DFT results

pentamolybdenum trisilicide (I4/mcm, no. 140), W5Si3-type, uniaxial tension along [100], other stress components relaxed
functional: PBEsol
remark: the same calculation in r2SCAN missed its lab check
ideal strength in tension (first peak of the true stress vs. strain curve): 26.0 GPa